Relaxed structures from a DFT study of these cases:
- N on O's site with added H near the interface of amorphous Al2O3 on ZnO(11-20)
- N on O's site near the interface of amorphous Al2O3 on ZnO(11-20)

They can include metastable forms and reference structures, such as a clean host or a free molecule. Learned potentials proposed many of the starting structures, and made any amorphous part.

A periodic cell (Al50NO138Zn64, charge +2, net moment 1 μB), relaxed in r2SCAN:
253
Lattice="11.2082 0 0 0 10.4233 0 0 0 24.4161" pbc="T T T"
Zn 7.53 2.705 0.25
O 3.929 7.168 0.512
O 9.644 1.748 0.588
Zn 3.812 5.169 0.622
O 7.55 10.062 0.618
Zn 9.536 10.214 0.6
O 7.543 4.609 0.708
O 3.763 2.092 0.85
Zn 1.844 2.627 0.79
O 1.851 4.631 0.764
Zn 1.984 7.923 0.781
Zn 7.62 7.947 0.84
O 1.982 9.823 0.799
Zn 3.726 0.087 0.926
Zn 9.293 5.262 0.948
O 9.454 7.292 0.853
O 6.692 2.086 2.204
Zn 6.616 5.204 2.248
Zn 4.803 7.806 2.248
Zn 6.701 0.135 2.314
Zn 10.311 2.529 2.255
O 4.708 4.654 2.293
O 4.854 9.794 2.326
Zn 1.002 10.41 2.33
O 1.003 1.972 2.383
Zn 4.856 2.689 2.397
O 10.385 4.523 2.385
O 1.099 7.182 2.429
O 6.656 7.2 2.362
Zn 10.458 7.822 2.441
O 10.357 9.778 2.359
Zn 1.012 5.231 2.469
O 3.866 1.965 3.946
O 9.433 1.963 3.932
Zn 7.575 2.625 3.856
O 7.553 4.595 3.93
Zn 3.842 5.228 3.947
O 3.875 7.203 3.897
O 7.575 9.785 3.921
Zn 3.862 10.406 3.913
Zn 1.991 2.572 3.963
O 1.996 4.549 4.012
Zn 9.425 5.168 3.991
O 9.452 7.148 4.003
Zn 2.015 7.838 4.015
Zn 7.589 7.801 3.966
O 1.987 9.806 3.977
Zn 9.434 10.412 3.955
O 6.67 1.944 5.523
Zn 4.809 2.585 5.544
Zn 10.379 2.568 5.531
Zn 6.654 5.195 5.542
Zn 4.8 7.788 5.526
O 4.801 9.761 5.519
Zn 1 10.396 5.546
Zn 6.665 10.389 5.542
O 1.037 1.945 5.583
O 10.391 4.541 5.602
O 4.788 4.561 5.559
Zn 1.043 5.177 5.602
O 1.052 7.153 5.611
O 6.664 7.172 5.606
Zn 10.392 7.779 5.591
O 10.35 9.759 5.602
Zn 3.78 10.397 7.039
Zn 7.614 2.556 7.116
O 7.608 4.525 7.149
O 3.853 1.947 7.17
O 9.478 1.92 7.194
Zn 1.984 2.57 7.164
O 1.988 4.539 7.225
Zn 3.856 5.154 7.169
Zn 9.471 5.151 7.215
O 3.86 7.127 7.154
O 9.469 7.132 7.227
Zn 2.001 7.76 7.203
Zn 7.602 7.759 7.212
O 1.933 9.735 7.165
O 7.579 9.745 7.214
Zn 9.443 10.372 7.222
O 4.688 9.712 8.62
Zn 4.829 2.559 8.744
Zn 4.833 7.742 8.727
Zn 6.547 10.383 8.729
O 1.085 1.91 8.829
O 6.69 1.91 8.773
Zn 10.424 2.545 8.769
O 4.806 4.521 8.805
Zn 1.077 5.145 8.841
Zn 6.683 5.117 8.752
Zn 10.419 7.722 8.806
Zn 1.073 10.357 8.778
O 10.417 4.511 8.853
O 1.084 7.13 8.871
O 6.697 7.088 8.861
O 10.38 9.713 8.886
Zn 3.868 10.387 10.229
Zn 2.11 2.571 10.347
O 7.651 4.444 10.329
O 9.52 1.799 10.429
O 3.98 1.905 10.432
Zn 7.648 2.465 10.366
Zn 3.91 5.111 10.432
O 3.951 7.101 10.402
Zn 2.098 7.738 10.406
O 2.045 9.714 10.386
O 2.028 4.543 10.465
Zn 9.507 5.086 10.495
O 9.501 7.107 10.452
Zn 7.634 7.651 10.511
N 6.731 9.425 10.472
Zn 9.897 10.342 10.617
O 5.54 9.463 11.246
O 1.244 1.802 12.001
Zn 10.572 2.429 11.959
Zn 6.818 5.02 12.018
Zn 4.939 7.579 12.005
O 6.794 1.82 12.118
Zn 4.878 2.479 12.104
O 10.559 4.38 12.07
O 4.916 4.497 12.095
Zn 10.502 7.603 12.074
Zn 1.31 10.238 12.142
Zn 1.175 5.167 12.191
O 1.273 7.213 12.226
O 10.607 9.596 12.242
O 6.764 6.982 12.321
Zn 6.619 10.343 12.658
O 8.088 4.143 13.128
O 2.902 9.424 13.133
O 9.302 6.527 13.23
O 8.127 9.258 13.157
O 2.508 4.222 13.298
O 9.371 1.533 13.422
O 3.637 1.668 13.42
Al 2.094 2.515 13.434
O 3.826 6.784 13.408
Al 7.834 2.478 13.46
Al 2.386 7.786 13.541
Al 4.042 5.024 13.63
Al 7.912 7.543 13.59
Al 9.735 4.842 13.671
Al 9.651 9.958 13.931
Al 3.783 0.108 14.213
O 5.525 10.171 14.336
O 0.665 2.885 14.363
O 0.276 5.543 14.361
O 0.001 0.292 14.609
O 6.855 2.033 14.84
O 10.014 8.375 14.844
Al 10.468 1.976 14.854
O 4.936 4.184 14.876
O 1.446 8.164 15.043
O 9.578 3.692 15.08
Al 0.011 7.085 15.149
O 7.563 7.379 15.335
Al 6.831 0.33 15.434
Al 1.318 4.327 15.391
O 8.586 10.404 15.507
O 2.664 0.274 15.64
O 2.792 5.541 15.677
Al 1.05 9.853 15.728
O 2.486 3.011 16.027
Al 6.21 3.26 15.968
Al 3.815 4.142 16.314
O 6.9 4.904 16.26
O 4.995 7.757 16.321
Al 9.031 7.822 16.281
Al 6.346 6.579 16.431
O 10.184 1.818 16.605
O 10.355 6.686 16.63
Al 9.963 3.571 16.823
O 4.733 2.653 16.926
O 0.34 4.39 16.9
Al 3.216 1.568 16.96
Al 3.47 6.742 16.985
O 6.329 0.108 17.071
Al 9.488 0.199 17.112
O 11.176 9.76 17.205
O 7.338 2.786 17.353
O 4.574 5.379 17.483
O 1.759 6.824 17.718
O 8.77 8.838 17.676
Al 5.041 9.124 17.691
O 3.93 0.062 17.874
Al 7.449 4.63 17.942
Al 0.195 5.923 18.008
O 7.236 6.644 17.998
O 9.214 4.483 18.167
Al 7.042 1.309 18.25
O 3.916 7.873 18.43
O 2.15 1.585 18.464
O 8.687 0.762 18.619
O 2.815 4.15 18.887
Al 7.637 8.14 18.887
Al 11.14 9.04 18.875
Al 1.339 3.066 19.126
Al 4.525 4.541 19.086
O 10.703 7.319 19.127
O 6.284 4.206 19.243
Al 2.388 7.647 19.164
O 6.18 9.145 19.154
Al 2.845 0.144 19.252
O 1.665 9.238 19.314
O 10.872 2.411 19.351
O 0.419 4.767 19.425
Al 9.989 3.976 19.767
O 6.297 1.511 19.924
Al 9.702 1.283 20.101
O 10.407 9.969 20.178
O 8.657 2.803 20.306
Al 6.989 3.168 20.545
O 2.19 6.644 20.503
O 8.181 7.765 20.503
Al 5.756 10.29 20.478
Al 2.331 4.813 20.707
Al 9.815 6.984 20.664
O 3.949 10.314 20.674
O 4.199 4.754 20.819
O 1.775 3.047 20.89
O 9.496 5.255 20.922
O 6.889 4.414 21.821
O 11.051 7.687 21.768
O 6.67 9.673 21.854
O 1.393 0.164 22.014
O 10.145 1.175 21.967
Al 10.887 9.918 21.961
Al 5.297 5.103 22.14
O 5.468 6.864 22.144
Al 7.114 7.804 22.131
Al 1.649 1.968 22.222
Al 1.609 7.113 22.16
O 1.823 5.287 22.386
Al 3.147 10.121 22.356
Al 8.665 4.959 22.524
O 2.94 8.284 22.538
O 3.305 1.581 22.73
O 8.496 6.814 22.783
O 8.787 3.305 23.098
Al 10.113 2.264 23.373
Al 4.582 7.931 23.414
O 0.668 2.752 23.51
O 4.629 4.182 23.521
O 10.16 9.239 23.455
O 6.126 1.584 23.639
O 10.293 5.332 23.612
Al 10.217 7.385 23.574
O 4.522 9.817 23.583
Al 6.364 10.174 23.625
Al 4.554 2.405 23.683
Al 0.834 5.108 23.792
O 6.394 8.256 23.818
O 0.864 7.007 23.922

A periodic cell (Al50NO138Zn64, charge +1, net moment 2 μB), relaxed in r2SCAN:
253
Lattice="11.2082 0 0 0 10.4233 0 0 0 24.4161" pbc="T T T"
Zn 7.518 2.724 0.247
O 3.934 7.178 0.511
O 9.687 1.754 0.581
Zn 3.817 5.178 0.615
O 7.561 10.075 0.583
Zn 9.555 10.222 0.598
O 1.859 4.63 0.748
O 7.542 4.641 0.672
O 3.781 2.097 0.848
Zn 1.864 2.636 0.797
O 9.462 7.301 0.841
Zn 1.98 7.923 0.772
Zn 7.626 7.96 0.824
O 1.99 9.827 0.797
Zn 3.734 0.09 0.941
Zn 9.299 5.271 0.952
O 6.723 2.104 2.18
Zn 6.632 5.22 2.238
Zn 6.724 0.149 2.29
Zn 10.341 2.531 2.259
O 4.725 4.663 2.278
Zn 4.818 7.818 2.254
O 4.874 9.809 2.337
Zn 1.028 10.409 2.349
O 1.034 1.974 2.386
Zn 4.878 2.698 2.399
O 10.401 4.529 2.37
O 1.117 7.191 2.43
O 6.675 7.217 2.353
Zn 10.472 7.828 2.437
O 10.377 9.784 2.352
Zn 1.03 5.239 2.464
Zn 7.61 2.636 3.847
O 3.903 1.971 3.948
O 9.467 1.969 3.933
O 7.578 4.607 3.908
Zn 3.867 5.237 3.946
O 3.905 7.215 3.906
O 7.61 9.792 3.88
Zn 2.022 2.575 3.98
O 2.02 4.554 3.998
Zn 9.456 5.173 3.997
O 9.48 7.155 4.003
Zn 2.038 7.839 4.026
Zn 7.615 7.804 3.966
O 2.018 9.811 3.989
Zn 3.893 10.411 3.951
Zn 9.476 10.415 3.971
O 6.711 1.959 5.518
Zn 10.426 2.563 5.544
O 4.815 4.567 5.549
Zn 6.681 5.203 5.531
Zn 4.828 7.799 5.547
Zn 6.7 10.404 5.487
O 1.089 1.947 5.604
Zn 4.838 2.589 5.561
O 10.427 4.54 5.591
Zn 1.084 5.171 5.613
O 1.092 7.152 5.622
O 6.694 7.181 5.609
Zn 10.43 7.78 5.601
O 4.831 9.78 5.573
O 10.398 9.763 5.608
Zn 1.056 10.395 5.587
Zn 7.674 2.596 7.103
O 7.642 4.561 7.144
O 7.642 9.734 7.147
Zn 3.811 10.377 7.132
O 3.912 1.929 7.186
O 9.518 1.92 7.2
Zn 2.031 2.554 7.214
O 2.035 4.53 7.225
Zn 3.891 5.175 7.166
Zn 9.525 5.152 7.222
O 9.51 7.133 7.232
O 3.904 7.154 7.184
Zn 2.022 7.755 7.237
Zn 7.649 7.75 7.217
O 1.967 9.736 7.223
Zn 9.511 10.37 7.255
Zn 6.508 0.059 8.462
O 6.744 1.926 8.777
Zn 10.475 2.508 8.799
Zn 4.859 2.595 8.764
O 10.457 4.481 8.84
O 4.858 4.558 8.796
Zn 1.111 5.121 8.849
Zn 6.727 5.171 8.75
Zn 4.85 7.736 8.79
Zn 10.449 7.733 8.829
O 4.801 9.719 8.76
Zn 1.033 10.347 8.835
O 1.137 1.901 8.87
O 1.107 7.106 8.883
O 6.75 7.176 8.928
O 10.348 9.716 8.957
Zn 7.753 2.499 10.345
O 7.681 4.471 10.314
Zn 3.828 10.374 10.325
O 3.997 1.919 10.398
Zn 3.91 5.122 10.406
O 9.559 7.033 10.449
O 3.951 7.096 10.426
O 2.001 9.686 10.41
O 9.6 1.81 10.468
Zn 2.113 2.52 10.458
O 2.053 4.503 10.473
Zn 9.568 5.033 10.497
Zn 2.086 7.722 10.452
Zn 7.668 7.596 10.558
Zn 9.638 10.282 10.697
N 8.033 9.329 11.537
O 4.799 9.675 11.896
Zn 10.693 2.359 12.006
Zn 6.799 4.982 11.986
O 6.812 1.877 12.058
Zn 4.85 2.513 12.059
O 10.573 4.318 12.083
O 4.895 4.498 12.078
Zn 10.538 7.543 12.062
Zn 4.86 7.681 12.053
O 1.355 1.774 12.161
Zn 1.204 5.054 12.193
O 1.256 7.101 12.247
Zn 1.254 10.232 12.163
O 6.678 6.944 12.335
O 10.627 9.531 12.315
Zn 6.491 10.421 12.309
O 8.205 9.103 12.942
O 8.07 4.122 13.121
O 9.275 6.454 13.195
O 2.648 9.37 13.273
O 9.348 1.477 13.42
O 3.761 1.59 13.41
Al 7.83 2.455 13.448
O 2.497 4.166 13.392
O 3.768 6.768 13.447
Al 4.032 5.015 13.593
Al 7.852 7.359 13.6
Al 2.283 7.707 13.611
Al 4.099 10.298 13.555
Al 9.73 4.779 13.659
Al 2.208 2.409 13.77
Al 9.719 9.92 13.939
O 5.733 10.057 14.216
O 0.587 2.868 14.365
O 0.213 5.521 14.384
O 11.169 0.255 14.672
O 6.822 2.037 14.822
O 9.869 8.297 14.833
Al 10.424 1.934 14.866
O 4.928 4.235 14.877
O 9.53 3.661 15.093
O 1.339 8.089 15.113
Al 11.115 7.052 15.168
Al 1.278 4.33 15.339
O 7.459 7.309 15.315
Al 6.827 0.328 15.386
O 8.558 10.352 15.422
O 2.551 0.293 15.722
O 2.534 2.954 15.768
O 2.717 5.527 15.752
Al 1.061 9.832 15.758
Al 6.178 3.248 15.96
Al 3.78 4.146 16.283
O 6.9 4.87 16.259
Al 8.91 7.724 16.302
O 4.94 7.761 16.309
Al 6.224 6.504 16.456
O 10.118 1.776 16.613
O 10.271 6.624 16.649
Al 9.962 3.534 16.821
Al 3.201 1.497 16.877
O 4.679 2.689 16.935
O 0.36 4.332 16.912
O 6.319 0.102 17.026
Al 3.412 6.755 16.987
Al 9.445 0.133 17.081
O 11.114 9.711 17.216
O 7.303 2.756 17.353
O 4.605 5.422 17.44
O 8.687 8.824 17.632
O 1.711 6.846 17.746
Al 5.013 9.127 17.651
O 3.959 0.086 17.904
Al 7.452 4.585 17.923
Al 0.168 5.916 18.012
O 7.229 6.634 17.963
Al 7.02 1.274 18.235
O 9.213 4.452 18.164
O 2.143 1.61 18.407
O 3.888 7.881 18.425
O 8.666 0.725 18.61
O 2.803 4.177 18.798
Al 7.594 8.129 18.871
Al 11.124 9.035 18.882
Al 4.52 4.534 19.032
Al 1.33 3.073 19.074
O 10.661 7.319 19.131
O 6.15 9.145 19.13
Al 2.83 0.18 19.232
O 6.275 4.204 19.225
Al 2.369 7.677 19.172
O 10.865 2.408 19.346
O 1.647 9.268 19.317
O 0.414 4.769 19.434
Al 9.977 3.964 19.77
O 6.278 1.503 19.91
Al 9.685 1.273 20.078
O 10.388 9.963 20.19
O 8.64 2.788 20.293
Al 6.971 3.157 20.527
O 2.179 6.662 20.501
O 8.143 7.754 20.487
Al 5.721 10.287 20.456
Al 2.304 4.829 20.664
Al 9.78 6.977 20.671
O 3.919 10.329 20.675
O 1.802 3.045 20.837
O 4.178 4.76 20.766
O 9.47 5.242 20.917
O 6.864 4.406 21.803
O 11.033 7.656 21.769
O 6.644 9.672 21.831
O 1.38 0.191 22.018
O 10.139 1.194 21.959
Al 10.879 9.946 21.963
Al 5.268 5.103 22.102
O 5.447 6.864 22.134
Al 7.094 7.804 22.117
Al 1.649 2 22.197
Al 1.596 7.104 22.162
O 1.808 5.275 22.357
Al 3.13 10.133 22.359
Al 8.642 4.957 22.528
O 2.922 8.291 22.54
O 3.292 1.598 22.729
O 8.487 6.818 22.763
O 8.764 3.299 23.091
Al 10.111 2.283 23.364
Al 4.572 7.939 23.409
O 10.17 9.242 23.447
O 0.665 2.816 23.475
O 4.609 4.189 23.493
O 6.121 1.592 23.618
O 10.281 5.326 23.599
Al 10.225 7.38 23.563
O 4.514 9.826 23.577
Al 6.358 10.182 23.604
Al 4.551 2.414 23.674
Al 0.824 5.059 23.766
O 6.388 8.262 23.803
O 0.865 6.986 23.918

A periodic cell (Al50NO138Zn64, charge +1), relaxed in r2SCAN:
253
Lattice="11.2082 0 0 0 10.4233 0 0 0 24.4161" pbc="T T T"
Zn 7.53 2.709 0.257
O 3.929 7.172 0.512
O 9.644 1.747 0.589
Zn 3.813 5.173 0.623
O 7.547 10.067 0.615
Zn 9.535 10.214 0.604
O 7.537 4.618 0.704
O 3.762 2.097 0.844
Zn 1.841 2.631 0.791
O 1.85 4.636 0.763
Zn 1.984 7.928 0.788
Zn 7.618 7.952 0.842
O 1.975 9.828 0.804
Zn 3.72 0.092 0.926
O 9.454 7.299 0.854
Zn 9.288 5.268 0.95
O 6.691 2.092 2.193
Zn 6.696 0.14 2.316
Zn 10.308 2.532 2.26
O 4.704 4.658 2.293
Zn 6.613 5.208 2.252
Zn 4.8 7.811 2.258
O 4.848 9.8 2.323
Zn 0.996 10.414 2.339
O 1.001 1.977 2.38
Zn 4.853 2.693 2.398
O 10.379 4.528 2.384
O 1.095 7.187 2.43
O 6.654 7.206 2.36
O 10.349 9.782 2.363
Zn 1.006 5.235 2.473
Zn 10.454 7.827 2.451
O 3.859 1.968 3.936
O 9.427 1.965 3.929
Zn 7.567 2.626 3.859
O 7.546 4.597 3.925
O 3.868 7.205 3.897
O 7.563 9.789 3.917
Zn 3.852 10.408 3.917
Zn 1.984 2.575 3.97
O 1.988 4.553 4.011
Zn 3.837 5.231 3.954
Zn 9.417 5.17 3.999
O 9.446 7.151 4.004
Zn 2.008 7.839 4.027
Zn 7.58 7.805 3.976
O 1.975 9.809 3.979
Zn 9.423 10.412 3.968
O 6.658 1.941 5.506
Zn 4.797 2.582 5.55
Zn 10.367 2.566 5.541
Zn 4.788 7.785 5.546
O 4.782 9.757 5.512
O 1.026 1.945 5.576
O 10.383 4.541 5.602
O 4.777 4.558 5.556
Zn 1.036 5.177 5.612
Zn 6.646 5.189 5.55
O 1.044 7.153 5.613
O 6.653 7.166 5.6
Zn 10.381 7.777 5.606
O 10.339 9.757 5.605
Zn 0.99 10.394 5.561
Zn 6.648 10.383 5.555
Zn 7.596 2.533 7.122
O 7.602 4.506 7.139
Zn 3.764 10.386 7.054
O 3.832 1.939 7.153
O 9.469 1.909 7.188
Zn 1.967 2.563 7.172
O 1.976 4.534 7.225
Zn 3.851 5.147 7.183
Zn 9.457 5.143 7.226
O 3.847 7.118 7.159
O 9.458 7.125 7.229
Zn 7.582 7.75 7.226
Zn 1.991 7.757 7.22
O 1.906 9.732 7.176
O 7.568 9.734 7.192
Zn 9.427 10.359 7.241
O 4.688 9.701 8.598
O 6.677 1.878 8.748
Zn 4.822 2.513 8.743
O 1.064 1.901 8.82
Zn 10.401 2.531 8.782
O 4.795 4.482 8.794
Zn 6.671 5.095 8.756
O 6.678 7.052 8.846
Zn 4.831 7.746 8.751
Zn 10.394 7.72 8.825
Zn 1.042 10.343 8.807
Zn 6.571 10.304 8.789
O 10.405 4.502 8.855
Zn 1.064 5.136 8.851
O 1.061 7.123 8.873
O 10.34 9.71 8.916
Zn 2.11 2.545 10.335
O 7.645 4.42 10.321
Zn 3.922 10.329 10.275
O 9.497 1.796 10.426
O 3.966 1.88 10.423
Zn 7.612 2.434 10.353
Zn 3.907 5.091 10.424
O 3.928 7.063 10.391
Zn 2.096 7.734 10.404
O 2.05 9.708 10.38
O 2.019 4.521 10.461
Zn 9.483 5.09 10.497
O 9.47 7.1 10.458
Zn 7.598 7.749 10.477
N 6.916 9.577 10.562
Zn 9.722 10.31 10.641
O 5.441 9.443 11.271
Zn 10.553 2.429 11.943
O 1.225 1.807 11.991
Zn 6.82 5.025 12.001
Zn 4.952 7.64 11.978
O 6.789 1.893 12.122
Zn 4.875 2.458 12.091
O 10.553 4.386 12.073
O 4.918 4.484 12.077
Zn 10.483 7.611 12.068
Zn 1.281 10.236 12.118
Zn 1.174 5.168 12.184
O 1.26 7.212 12.227
O 10.575 9.602 12.241
O 6.766 6.973 12.322
Zn 6.759 10.345 12.456
O 2.871 9.437 13.128
O 8.087 4.178 13.153
O 2.51 4.23 13.301
O 9.321 6.549 13.27
O 8.136 9.245 13.262
O 9.37 1.556 13.424
O 3.627 1.678 13.411
Al 2.088 2.52 13.412
O 3.834 6.788 13.382
Al 7.83 2.505 13.459
Al 2.395 7.789 13.526
Al 4.059 5.028 13.598
Al 7.894 7.531 13.594
Al 9.739 4.855 13.677
Al 9.664 9.947 13.953
Al 3.811 0.108 14.178
O 5.54 10.179 14.292
O 0.678 2.886 14.37
O 0.29 5.539 14.371
O 0.014 0.303 14.605
O 6.877 2.036 14.848
Al 10.473 1.984 14.85
O 4.944 4.197 14.866
O 10.07 8.394 14.888
O 9.594 3.707 15.089
O 1.478 8.156 15.051
Al 0.038 7.082 15.156
Al 6.844 0.304 15.373
Al 1.333 4.327 15.389
O 7.592 7.368 15.357
O 8.613 10.42 15.527
O 2.687 0.275 15.632
O 2.797 5.55 15.686
Al 1.07 9.854 15.71
O 2.498 3.021 16.039
Al 6.22 3.255 15.962
Al 3.829 4.152 16.3
O 6.903 4.899 16.268
O 5.015 7.75 16.319
Al 9.063 7.826 16.285
Al 6.367 6.579 16.436
O 10.209 1.831 16.61
O 10.377 6.677 16.639
Al 9.983 3.581 16.823
Al 3.228 1.571 16.941
O 4.745 2.661 16.923
O 0.364 4.387 16.916
O 6.346 0.091 17.034
Al 3.48 6.747 16.978
Al 9.514 0.213 17.107
O 11.201 9.772 17.206
O 7.343 2.786 17.362
O 4.574 5.381 17.491
O 1.772 6.825 17.728
O 8.801 8.828 17.692
Al 5.062 9.136 17.663
O 3.955 0.076 17.873
Al 7.454 4.619 17.943
Al 0.213 5.923 18.011
O 7.239 6.635 18.014
Al 7.047 1.291 18.223
O 9.222 4.479 18.173
O 3.925 7.894 18.418
O 2.16 1.585 18.456
O 8.697 0.763 18.615
O 2.814 4.151 18.897
Al 7.649 8.137 18.883
Al 11.148 9.043 18.866
Al 1.346 3.062 19.117
Al 4.526 4.538 19.083
O 10.719 7.32 19.134
O 6.195 9.151 19.141
Al 2.858 0.145 19.237
O 6.285 4.204 19.247
Al 2.404 7.656 19.162
O 1.673 9.243 19.318
O 10.879 2.412 19.355
O 0.429 4.771 19.44
Al 9.996 3.976 19.77
O 6.308 1.504 19.91
Al 9.706 1.282 20.096
O 10.415 9.97 20.177
O 8.666 2.803 20.314
Al 6.993 3.16 20.535
O 2.203 6.653 20.502
O 8.188 7.768 20.507
Al 5.762 10.289 20.464
Al 2.323 4.814 20.695
Al 9.823 6.986 20.659
O 3.956 10.314 20.671
O 4.198 4.755 20.818
O 1.777 3.042 20.889
O 9.499 5.258 20.925
O 6.891 4.405 21.819
O 11.052 7.69 21.771
O 6.668 9.674 21.849
O 1.395 0.161 22.02
O 10.145 1.172 21.968
Al 10.889 9.916 21.959
Al 5.3 5.1 22.134
O 5.472 6.862 22.145
Al 7.116 7.806 22.129
Al 1.65 1.966 22.22
Al 1.614 7.117 22.155
Al 3.152 10.122 22.349
O 1.814 5.289 22.379
Al 8.663 4.96 22.523
O 2.945 8.286 22.537
O 3.309 1.582 22.724
O 8.492 6.813 22.788
O 8.794 3.31 23.105
Al 10.115 2.261 23.374
Al 4.585 7.933 23.414
O 0.67 2.744 23.51
O 4.63 4.185 23.519
O 10.158 9.241 23.455
O 6.126 1.588 23.633
O 10.295 5.34 23.615
Al 10.216 7.387 23.575
O 4.522 9.82 23.583
Al 6.363 10.177 23.621
Al 4.555 2.408 23.68
Al 0.836 5.121 23.793
O 6.395 8.261 23.815
O 0.869 7.014 23.921
